Formula	Space group	Case	measured	Functional	Result
(100) tetragonal CaNi4Sb2 surface	P42/mnm	7.5 Å thick	-	HSE06	electronic DOS in a window of about ±0.2 eV centered on the Fermi energy 0.578 states/eV per atom
tetragonal ZrInTe	I4/mmm	-	-	r²SCAN+SOC	electronic DOS in a window of about ±0.2 eV centered on the Fermi energy 0.430 states/eV per atom
(110) tetragonal InSn2Sb surface	I-42d	9.3 Å thick	-	mBEEF	electronic DOS in a window of about ±0.2 eV centered on the Fermi energy 0.194 states/eV per atom
TaIr5	Cmmm	(100) surface, 5.8 Å film	-	r2SCAN	electronic DOS in a window of about ±0.2 eV centered on the Fermi energy 1.094 states/eV per atom
(010) orthorhombic Cu2SnS3 surface	Imm2	22.8 Å thick	-	r²SCAN+SOC	electronic DOS in a window of about ±0.2 eV centered on the Fermi energy 0.036 states/eV per atom
tetragonal Ti3Co5Al2	P4/mmm	-	-	PBEsol	electronic DOS in a window of about ±0.2 eV centered on the Fermi energy 0.708 states/eV per atom; spin polarization near EF 16.60 %; shear modulus (VRH average) 79.34 GPa; Young's modulus (Voigt–Reuss–Hill average) 208.1 GPa; elastic modulus C11 250.5 GPa; elastic modulus C12 168.3 GPa
(010) orthorhombic Cu3SbTe4 surface	Pmn21	14.6 Å thick	-	r2SCAN	electronic DOS in a window of about ±0.2 eV centered on the Fermi energy 0.522 states/eV per atom
tetragonal ErRu2Si2	I4/mmm	-	ordered moment 6.6 μB (for Er)	r²SCAN+SOC	electronic DOS in a window of about ±0.2 eV centered on the Fermi energy 0.906 states/eV per atom; largest on-site spin moment 2.768 μ_B; largest magnitude of the atomic orbital moment μL 1.055 μ_B